Simulation summary

Compound & Space group & Case & Functional & Remark & Result \\
\hline
MgPtAl & P6$_3$/mmc, #194 & - & PET-OMat-S (machine-learned potential) & - & volume per atom 16.4 Å³ per atom \\
CdI2-type NiO$_2$ & - & - & DFT (r2SCAN) & doubtful & hole effective mass m$_h$* harmonically averaged over directions 3.354 m0 \\
ordered Al$_{0.5}$In$_{0.5}$B$_2$ & Pmma, #51 & superlattice period 2 + 2 & RPA@r2SCAN & doubtful: it includes the strain energy of another functional's geometry & enthalpy of formation 0.31 eV atom⁻¹ \\
LaNiSnN & P4/nmm, #129 & - & hybrid DFT (HSE06) & - & enthalpy of formation -0.70 eV atom⁻¹ \\